Computed values

Mo(C₆H₆)₂ at bare θ-TaN(0001) with Ta termination, undissociated, 1.12 molecules/nm² by r2SCAN+rVV10 (remark: partly dissociated, with a bond stretched by over 18%; the surface is metastable, as it has a lower form) → shortest bond from adsorbate Mo to surface Ta 2.84 Å, shortest bond from adsorbate C to surface Ta 2.22 Å, shortest bond from adsorbate H to surface Ta 1.97 Å, largest Δd(Mo-C) on adsorption 0.639 Å, largest Δd(C-H) on adsorption 0.097 Å, largest change in C-C bond length on adsorption 0.078 Å